Computed values

formula & space group & method & remark & energy of mixing from LaGaN2 and YGaN2 in the P3121 structure [meV/atom] \\
\hline
LaY2Ga3N6 & C2 & WC & doubtful: it includes the strain energy of another functional's geometry & -4.566 \\